cyclo[C(CHCH$_3$)CHCHCHCH]* -> cyclo[C(CHCH$_2$)CHCHCHCH]* + H* on Al-terminated Ni$_2$Al$_3$(10-11) by rev-vdW-DF2 → stretched C-H bond length in the TS geometry (bond breaking) 1.85 Å, magnitude of the imaginary vibrational wavenumber at the saddle point, slab kept rigid 437 cm^-1, q$_{ads}$(TS), net Bader charge -1.56 e, ZPE difference between transition state and initial state -0.15 eV
defect complex of N_O and F near the interface of amorphous SiO$_2$ on amorphous InGaZnO$_4$, 1.3 Å into the a-InGaZnO$_4$ from interface 1 by r²SCAN (remark: one site in one model; includes a wider rearrangement of the stack; its depth differs with its charge; not checked against measurements) → binding energy with respect to atomic F (positive = exothermic binding), q = 0 → 0 2.74 eV
reaction Al(CH3CH(CH2)CH3)I* → AlI* + CH3CH(CH2)CH3* on Al/Cu-terminated η2-CuAl(001) (axes b < c < a) by harmonic transition-state theory on optB88-vdW//rev-vdW-DF2 (remark: the same calculation in rev-vdW-DF2 missed its lab check on barriers) → log₁₀ of the forward rate constant k$_f$ (s⁻¹) at 200 °C 6.2, log₁₀ of the forward rate constant k$_f$ (s⁻¹) at 300 °C 7.3, log₁₀ of the forward rate constant k$_f$ (s⁻¹) at 400 °C 8.0, log10 of the reverse reaction rate per site in s⁻¹ at unit coverages and 300 °C 5.7
Ag-doped m-Hf$_{0.5}$Zr$_{0.5}$O$_2$ (P21/c), 6.25 cat% Ag, with 4.69% compensating O vacancies, 0 GPa, Hf$_{15}$Zr$_{15}$Ag$_2$O$_{61}$ quasirandom supercell, single configuration by LDA (remark: not checked against measurements) → ΔE vs. Pca2_1 -34.3 meV per formula unit
gas-phase dissociative electron attachment e⁻ + MnCp(CO)2(N2) → MnCp(CO)(N2)⁻ + CO by ωB97M-V//ωB97X-D3(BJ) (remark: not checked against measurements; the double hybrid and the other functionals disagree; spin-contaminated) → thermochemical threshold at 0 K 0.85 eV
F_O-doped Zn$_2$SnO$_4$ (P$_{4122}$) at 1.56% O-site occupancy, 7.7×10²⁰ cm⁻³, neutral dopants in a periodic supercell, site with 3 Zn and 1 Sn neighbours, lattice fixed at the undoped host's r2SCAN values, site symmetry 1, without spin-orbit coupling by LAK on r2SCAN geometries (remark: not checked against measurements; another form is close in energy, and other methods may prefer it) → folding-corrected band slope dE/dk at the Fermi surface relative to the undoped band's 0.99, Bloch spectral weight of the unfolded band at the Fermi level E$_F$ 98 %, F character of the band at the Fermi surface 0.7 %, site-projected band weight at the Fermi surface (replaced atom, before doping) 0.8 %
non-crystalline Si$_3$N$_4$ with 4.3 F and 4.3 NH terminations per nm², Cl atom (bonded to Al; accepting an H bond from N) of intact adsorbed AlMe2Cl, θ = 0.86 nm⁻² by r2SCAN ΔSCF on r2SCAN+rVV10 geometries (remark: not checked against measurements; one small patch, and a learned potential made the glass; the surface is metastable, as it has a lower form) → Cl 2p3/2 chemical shift referenced to Cl bonded to Al in gas-phase DMAC (dimethylaluminum chloride) -2.06 eV, initial-state part of the Cl 2p3/2 shift (relative to Cl bonded to Al in gaseous AlMe2Cl) -0.91 eV, final-state (screening) part of the Cl 2p3/2 shift (relative to Cl bonded to Al in gaseous AlMe2Cl) -1.15 eV
AlH(CH3) adsorbed on Al-terminated RuAl(100) precovered with 3.1 (Cp) per nm², 1.61 nm² cell by r2SCAN+rVV10//rev-vdW-DF2 (remark: the same calculation in rev-vdW-DF2 missed its lab check on clean surfaces) → formation energy relative to Al(s) and CH$_4$(g) 0.09 eV
pristine (111) facet of Al, ordered monolayer of the thiol C11H22S (R-SH → RS* + ½ H2, R = undec-10-enyl), molecular coverage 4.15 nm⁻², 2 per periodic cell by rev-vdW-DF2 → total number of gauche linkages in the tails 0 per cell, mean number of adsorbate–substrate bonds 2 per molecule, average adsorbate–substrate bond length d(S–Al) 2.46 Å
non-crystalline Ga-Zn oxide of metal composition Ga:Zn = 5:1, Ga atom (bonded to 5 O at 1.87 to 2.07 Å), quenched sample no. 5, free of defects by LAK on r2SCAN geometries (remark: such values missed their lab check; a learned potential made the glass) → gallium-71 quadrupolar coupling C_Q -11.5 MHz
2H-WS$_2$, defect pair of molybdenum substituting for tungsten and a sulfur-site vacancy, 2H polytype, at the measured lattice, charge 0, atom: W with 5 S at 2.36 to 2.40 Å and 1 Mo at 3.03 Å, 2.4 Å from the defect by r2SCAN ΔSCF (remark: such values missed their lab check, which had only other elements) → W 4f core-level shift relative to the perfect crystal -0.09 eV, W 4f initial-state CLS vs. defect-free bulk 0.00 eV, screening contribution to the W 4f binding-energy shift with respect to the pristine crystal -0.09 eV
clean α-Al$_2$O$_3$(0001) surface, surface Al atom (bonded to 3 O, and to C of the adsorbate; 0.3 Å above the adsorbate-free surface's top heavy atom) beside intact adsorbed CF2, θ = 0.73 nm⁻² by r2SCAN ΔSCF on r2SCAN+rVV10 geometries (remark: its lab check passed, but had no case like this; at best metastable, as a reacted form is lower) → ΔBE(Al 2p3/2) vs. the substrate peak 0.00 eV, Al 2p3/2 XPS shift due to initial-state effects, measured from the substrate's own peak -0.38 eV, final-state contribution to the Al 2p3/2 core-level shift relative to the substrate peak 0.38 eV
AlI$_3$(ads) → AlI$_2$(ads) + I(ads) over I-precovered (4.9 per nm²) Al/Ir-terminated IrAl(110), A = 1.02 nm² by RPBE//rev-vdW-DF2 → change in apparent activation energy relative to the clean surface, both measured from the gas phase 3.51 eV
gas-phase dissociation Pd(MeCp)(allyl) → Pd(MeCp) + allyl by r2SCAN-D4//ωB97X-D3(BJ) (remark: not checked against measurements) → dissociation energy at 0 K 3.11 eV
diffusion of the Si vacancy along the (114)[1-10] symmetric tilt grain boundary in C11b MoSi2 by r²SCAN (remark: not checked against measurements) → migration barrier in the easiest direction minus the bulk's, plus the segregation energy -2.20 eV
loss of one I atom from adsorbed MoO$_2$I$_2$ to the Mo(110) surface, leaving MoO$_2$I* and I*, at an iodine precoverage of 5.3 atoms per nm², A = 1.12 nm² by RPBE//rev-vdW-DF2 (remark: the layer rearranges into a higher form than its reference, and a lower one may exist; no saddle, and the path may rise further) → barrier along the proposed path, relative to the adsorbed reactant 0.51 eV, barrier along the proposed path, relative to the gas-phase reactant 0.15 eV
dissociation of adsorbed CHCHCCH into adsorbed CHCCHC and H on Ir(100) by rev-vdW-DF2 (remark: this method missed its lab check) → E$_a$ from the adsorbed reactant 0.84 eV
c-In$_2$O$_3$, cadmium substituting for indium, In(C2) site, q = -1 by r²SCAN → Cd self-force constant along the softest principal axis 7.4 eV/Å², on-site IFC of Cd (intermediate axis) 11.1 eV/Å², largest eigenvalue of the on-site force-constant matrix of Cd 13.7 eV/Å²
polar orthorhombic (Pca21) HfO2 with Sr on 3.12% of the cation sites and W on 3.12% of the cation sites, stress-free, one quasi-random Hf30SrWO64 cell, uniform polarization reversal with oxygen crossing the cation planes, through Pbcm by HSE06 on r2SCAN+rVV10 geometries (remark: not checked against measurements) → polarisation switching barrier 187.1 meV per formula unit
amorphous oxide with a metal composition of In:Ga:Zn = 2:1:2, Ga atom (bonded to 4 O; 3.21 Å from the defect) at an O vacancy holding one H (charge +1; as H on metal; the missing O was bonded to 1 In, 1 Ga and 1 Zn; nearest metals Ga at 1.7 Å, In at 2.3 Å, Zn at 2.4 Å, In at 3.3 Å and Zn at 3.3 Å) by HSE06 on r2SCAN geometries (remark: such values missed their lab check; a learned potential made the glass) → gallium-71 quadrupolar coupling C_Q -15.4 MHz
clean TiN(100), ordered monolayer of the alcohol C10H5F17O (R-OH → RO* + ½ H2, R = 1H,1H,2H,2H-perfluorodecyl), molecular coverage 2.8 nm⁻², 1 per periodic cell by optB88-vdW on rev-vdW-DF2 geometries (remark: not checked against measurements) → energy of reaction per attached molecule starting from the unfunctionalised substrate and the gas (negative if downhill) -2.44 eV
2×2 Ga adatom structure of clean GaN(000-1), reaction Zn(C2H5)2(g) → ZnC2H5* + C2H5* (dissociative adsorption; ZnC2H5 goes to the N rest atom and C2H5 to the Ga adatom) at an adatom and the nearest rest atom (bare Ga and bare N), surface supercell of 1.05 nm² by r2SCAN+rVV10 (remark: this method missed its lab check on barriers; no saddle was found) → activation barrier relative to the start of the reaction pathway 0.00 eV
additional Br atom in a-Ti$_{35}$Si$_{22}$N$_{43}$, averaged over cells, tunneling neglected by PBEsol + harmonic transition-state theory on rescaled r2SCAN geometries and vibrations (remark: not checked against measurements; a site's energy may be too low, if the glass itself settled; a saddle's energy may be too low, if the glass itself settled; a most stable site has a host atom moved to another place, and a lower one may have been missed; leaves out a cell with no converged saddle; for H in metallic glasses such barriers are mostly above the measured ones; a learned potential made the glass; may be off by several orders of magnitude) → log₁₀ D (D in m²/s) at 25 °C -89.4, log₁₀ D (D in m²/s) at 100 °C -72.9, log₁₀ D (D in m²/s) at 400 °C -43.7
sinoite (Si$_2$N$_2$O), vanadium substituting for silicon, charge -1, spin 1, about C1 symmetry, nucleus: N with 2 Si at 1.67 Å and 1 V at 1.95 Å, 1.95 Å from the atom with the most spin by PBEsol on HSE06 geometries (remark: the sign means little, as η is near 1) → C$_Q$(¹⁴N) -1.13 MHz
α-cristobalite SiO2(101) with 4.9 single silanols per nm², band of the O-H stretch of OH bonded to Hf and Si (one mode per cell) at the reacting site after the step O-Hf(OMe)3* → O-HfH(OMe)2* + H2C=O (earlier: Hf(OMe)4 monomer binds at O-H and loses OMe as MeOH), 1.6 nm² cell by r2SCAN+rVV10 (remark: the product may have lower forms) → bond length averaged over the stretching bonds 0.969 Å, longitudinal interatomic force constant (Cartesian IFC) of the bond 46.3 eV/Å²
amorphous Ga-Zn oxide (Ga:Zn = 1:1), O atom (bonded to 2 Ga and 1 Zn at 1.87 to 1.92 Å), defect-free, quenched sample 7 by r2SCAN with semicore states (remark: such values missed their lab check; a learned potential made the glass) → ¹⁷O quadrupolar coupling constant C_Q 4.60 MHz
InGaZnO4 (R3m) with Pb on 6.25% of the Ga sites (7.7×10²⁰ cm⁻³), crystal with Ga and Zn in separate layers, periodic array of neutral dopants, at the undoped r2SCAN lattice, no spin-orbit coupling by TASK on r2SCAN geometries (remark: not checked against measurements; the conduction band edge is ill-defined) → doping-induced shift ΔE of the lowest sublevel of the split CB edge for minority-spin electrons -0.702 eV, share of the minority-spin CBM spectral weight carried by the lowest split level 54 %, dopant-induced shift ΔE of the second-lowest sublevel of the minority-spin conduction-band edge 0.558 eV, minority-spin spectral weight of the second-lowest level of the split conduction band edge 46 %
reaction Hf(NH3)Cp2Cl* → Hf(NH3)Cp2* + Cl* on Hf/N-terminated HfN(100) by r2SCAN+rVV10//rev-vdW-DF2 (remark: this method puts whole depositions too far uphill) → energy change of the surface reaction, each species adsorbed on its own -1.51 eV
amorphous SnO2, reaction Sn-O + H2 → Sn-H + H-O of one molecule with one Sn-O bond, at one 1.93 Å bond picked for a low transition state and for a low product, with the attacked Sn bonded to 5 O, and the leaving O to 2 Sn at an angle of 128° to the bond by rev-vdW-DF2 on r2SCAN+rVV10 geometries (remark: the same calculation in r2SCAN+rVV10 missed its lab check on reaction energies; a learned potential made the glass; the search is unsure in glasses with a metal; reducing the cations instead may be far more favourable; the attacked bond doesn't fully break) → energy of reaction from the separated gas molecule and glass, negative when energetically favored -0.67 eV
P in place of Si at the coincidence-lattice heterointerface of C54 TiSi$_2$(001) and Ti-terminated TiN(111), substituting on the most compressed Si site, one solute atom per 1.38 nm², matched at 7:19 surface cells, rotated by 4.2°, TiN strained by -3.1% and -3.6%, with a the shortest axis and c the longest by r²SCAN (remark: not checked against measurements; an idealized interface, with no sites tried inside the TiN; may not be fully relaxed; the host has moments that may be an artifact; the interface was relaxed in a higher electronic state) → impurity segregation energy with respect to a substitutional lattice site in bulk TiSi$_2$ (negative if bound) -0.06 eV
4H-SiC (P63mc) with Be on 1.56% of the C sites (7.6×10²⁰ cm⁻³), periodic array of neutral dopants, site beside 4 Si (quasi-cubic), at the undoped r2SCAN lattice, site symmetry 3m, no spin-orbit coupling by LAK on r2SCAN geometries (remark: not checked against measurements; another form is close in energy, and other methods may prefer it; one dopant per cell can't show mixed charge states) → number of free carriers per dopant atom in the host bands 0.00
polar orthorhombic (Pca21) HfO2 with Ca on 6.25% of the cation sites and compensating vacancies on 3.12% of the O sites, (111) film at -2% biaxial strain, one quasi-random Hf30Ca2O62 cell, uniform polarization reversal with the polar and spacer layers swapping roles by r2SCAN+rVV10 → V‡ per cation site 32.97 Å^3, calculated energy gap (at the transition state) 4.2 eV